DFT results

acetic acid adsorbed on Si(100)-(2×1), with one H on each dimer atom, coverage 0.85 per nm², intact
functional: r2SCAN+rVV10
remark: not checked against measurements; at best metastable, as a reacted form is lower in r2SCAN+rVV10
binding energy to the surface (negative if bound): -0.36 eV

SiCl3N(CH3)2(ads) on TiSi(210) (Si-term., b < c < a)
functional: optB88-vdW//rev-vdW-DF2
remark: the same calculation in rev-vdW-DF2 missed its lab check
ΔE_ads (negative for stable adsorption): -1.00 eV
formation energy with gas-phase CH4, NH3, SiH4, HCl and H2 molecules as reference: -2.22 eV

benzene adsorbed on bare α-MoO3(010), coverage 0.77 per nm², intact
functional: RPBE-D3//r2SCAN+rVV10
binding energy to the surface (negative if bound): -0.32 eV

H2 adsorbed on Ru(0001) precovered with 2.5 acac per nm², 1.59 nm² cell, acac: acetylacetonate
functional: r2SCAN+rVV10//rev-vdW-DF2
remark: the same calculation in rev-vdW-DF2 missed its lab check on clean surfaces
ΔE_ads (negative for stable adsorption): -0.57 eV

CH4 adsorbed on fluorinated rutile SnO2(110), with 4.7 terminal F and 4.7 bridging F per nm², coverage 0.78 per nm², intact
functional: r2SCAN+rVV10
remark: not checked against measurements; depends on the slab's thickness
binding energy to the surface (negative if bound): -0.17 eV

AlH3(NMe3) adsorbed on hydroxylated α-Al2O3(0001), with 15.3 bridging OH per nm², coverage 0.73 per nm², intact
functional: RPBE-D3//r2SCAN+rVV10
remark: not checked against measurements
binding energy to the surface (negative if bound): -1.03 eV

C6H6 adsorbed on the Si-terminated C54-TiSi2(111) surface precovered with 18.4 Si atoms/nm², 1.36 nm² cell
functional: rev-vdW-DF2
remark: this method missed its lab check on clean surfaces; the surface itself rearranges; the layer rearranges into a lower form than its reference; an adsorbed state may be short-lived; the layer is metastable
ΔE_ads (negative for stable adsorption): -0.77 eV

Cl2/amorphous InGaZnO4 adsorption system with a bare substrate, coverage 0.86 per nm², intact
functional: RPBE-D3//r2SCAN+rVV10
remark: not checked against measurements; partly dissociated, with a bond stretched by over 18%; one small patch, and a learned potential made the glass; at best metastable, as a reacted form is lower in r2SCAN+rVV10
binding energy to the surface (negative if bound): -0.69 eV

Si(nPr)(OMe)3 adsorbed on amorphous SiO2 with 4.1 Si-CH3 per nm², coverage 0.69 per nm², intact
functional: r2SCAN+rVV10
remark: not checked against measurements; one small patch, and a learned potential made the glass
binding energy to the surface (negative if bound): -0.72 eV

AlHCl2 adsorbed on CoAl(110) exposing both Al and Co atoms
functional: RPBE//rev-vdW-DF2
remark: the same calculation in rev-vdW-DF2 missed its lab check
ΔE_ads (negative for stable adsorption): -1.99 eV
formation energy relative to Al(s), HCl(g) and H2(g): -3.61 eV

O2 on acac-precovered Rh(111) (1.9 acac/nm²), 1.57 nm² cell, acac: acetylacetonate
functional: RPBE//rev-vdW-DF2
remark: the same calculation in rev-vdW-DF2 missed its lab check on clean surfaces
ΔE_ads (negative for stable adsorption): -0.92 eV

trimethyl(pyrrolidino)silane adsorbed on amorphous Si2N2O with 1.7 NH2, 3.4 OH and 3.4 NH per nm², coverage 0.85 per nm², intact
functional: r2SCAN+rVV10
remark: not checked against measurements; one small patch, and a learned potential made the glass; the surface is metastable, as it has a lower form
binding energy to the surface (negative if bound): -0.90 eV

atomic Cl adsorbed on a free monolayer of WS2, coverage 0.72 per nm²
functional: rev-vdW-DF2//r2SCAN+rVV10
remark: not checked against measurements
binding energy to the surface (negative if bound): -0.94 eV
E(adsorbate/surface) − E(surface) − ½E(Cl2): 0.47 eV

one more CO adsorbate on a Mo(110) slab preloaded with 10.7 CO per nm², 1.12 nm² cell
functional: rev-vdW-DF2
remark: this method missed its lab check on clean surfaces
ΔE_ads (negative for stable adsorption): -0.93 eV
adsorption energy relative to that on the clean surface (positive = destabilized): 1.04 eV

atomic O adsorbed on hydroxylated monoclinic ZrO2(-111), with 2.3 terminal OH, 2.3 bridging OH and 2.3 H2O per nm², coverage 0.75 per nm²
functional: RPBE-D3//r2SCAN+rVV10
remark: not checked against measurements
binding energy to the surface (negative if bound): -2.36 eV
E(adsorbate/surface) − E(surface) − ½E(O2): 0.53 eV

ZrCl4 on the fluorinated (111) surface of bixbyite Y2O3 carrying 3.1 bridging F atoms per nm², coverage 0.52 per nm², intact
functional: rev-vdW-DF2//r2SCAN+rVV10
remark: not checked against measurements; partly dissociated, with a bond stretched by over 18%; at best metastable, as a reacted form is lower in r2SCAN+rVV10
binding energy to the surface (negative if bound): -2.67 eV

atomic O adsorbed on amorphous HfO2 with 6.7 F per nm², coverage 0.84 per nm²
functional: RPBE-D3//r2SCAN+rVV10
remark: not checked against measurements; one small patch, and a learned potential made the glass; the surface is metastable, as it has a lower form; a bond of the surface opens
binding energy to the surface (negative if bound): -2.22 eV
E(adsorbate/surface) − E(surface) − ½E(O2): 0.67 eV

hexafluorobutadiene adsorbed on fluorinated β-Ga2O3(010), with 2.9 terminal F and 8.7 bridging F per nm², coverage 0.73 per nm², intact
functional: r2SCAN+rVV10
remark: not checked against measurements; the surface is metastable, as it has a lower form
binding energy to the surface (negative if bound): -1.01 eV

SiF4 over hydroxylated h-La2O3(0001) (hexagonal, 10.0 OH per nm²), coverage 0.83 per nm², intact
functional: RPBE-D3//r2SCAN+rVV10
remark: not checked against measurements; one of several forms of this termination; the surface is metastable, as it has a lower form; a bond of the surface opens
binding energy to the surface (negative if bound): -1.84 eV

BF3 on clean NiSi(010) (Pnma setting, b the shortest axis), coverage 0.89 per nm², intact
functional: r2SCAN+rVV10
remark: not checked against measurements; the thin slab distorts; the surface is metastable, as it has a lower form; at best metastable, as a reacted form is lower in r2SCAN+rVV10
binding energy to the surface (negative if bound): -0.28 eV

SiMe2(NMe2)2 adsorbed on bare cubic TaN(100), distorted, coverage 0.65 per nm², intact
functional: rev-vdW-DF2
remark: the same calculation in r2SCAN+rVV10 missed its lab check; partly dissociated, with a bond stretched by over 18%; the thin slab distorts; the surface is metastable, as it has a lower form
binding energy to the surface (negative if bound): -2.04 eV

SiCl3F adsorbed on CoSi(100) exposing both Co and Si atoms
functional: rev-vdW-DF2
remark: this method missed its lab check
ΔE_ads (negative for stable adsorption): -0.59 eV
formation energy relative to HF(g), SiH4(g), HCl(g) and H2(g): -4.23 eV

AlEt3 adsorbed on hydroxylated wurtzite ZnO(10-10), with 3.0 terminal OH, 3.0 bridging OH and 3.0 H2O per nm², coverage 0.75 per nm², intact
functional: rev-vdW-DF2//r2SCAN+rVV10
remark: not checked against measurements; counts from the monomer, though the vapour can be largely dimers; a bond of the surface opens
binding energy to the surface (negative if bound): -1.52 eV

WF6 adsorbed on the clean p(2×2) Si0.5Ge0.5(100) surface with buckled dimers, coverage 0.82 per nm², intact
functional: r2SCAN+rVV10
remark: this method missed its lab check; the gap nearly closes, so it's sensitive to the cell and method; one random arrangement of the alloy; at best metastable, as a reacted form is lower in r2SCAN+rVV10
binding energy to the surface (negative if bound): -1.03 eV